Calculated properties

Cs1 In1 O2 (I-42d) / r²SCAN (remark: has imaginary modes) / frequency of the most unstable phonon mode: -21 cm⁻¹ / upper limit of the phonon spectrum: 683 cm⁻¹
Ba3IrO6 (Fm-3m) / r²SCAN (remark: has imaginary modes) / frequency of the most unstable phonon mode: -147 cm⁻¹ / upper limit of the phonon spectrum: 777 cm⁻¹
Mn1 S2 Sr1 (P2_1/c) / r²SCAN (remark: has imaginary modes) / frequency of the most unstable phonon mode: -17 cm⁻¹ / upper limit of the phonon spectrum: 401 cm⁻¹ / highest LO phonon frequency at Γ: 401 cm⁻¹
KTaO3 (Pm-3m) / r²SCAN (remark: has imaginary modes) / frequency of the most unstable phonon mode: -20 cm⁻¹ / upper limit of the phonon spectrum: 929 cm⁻¹ / highest LO phonon frequency at Γ: 798 cm⁻¹